We ran r2SCAN+rVV10 with HSE06 band edges on RbHoS2(0001) [R-3m] with a CaCN2(01-12) [R-3m] overlayer (remark: 4f levels left out) and found that its VBO (film − the substrate) is -3.02 eV and its CBO (film − the substrate) is -1.32 eV.